Computed values

We ran PBEsol on HSE06 geometries on Nb at the Si position in α-quartz SiO2 (charge -1, spin 1, about C2 symmetry) and found that its net spin on all the Nb atoms is 1.44 electrons, its net spin on all the O atoms is 0.52 electrons and its net spin on all the Si atoms is 0.04 electrons.
When interstitial Nb in diamond cubic Si (space group Fd-3m) (charge +2, spin 3/2, about Td symmetry) is calculated with HSE06 hybrid DFT (remark: sensitive to the k-mesh), the net spin on all the Nb atoms is 1.30 electrons and the net spin on all the Si atoms is 1.70 electrons.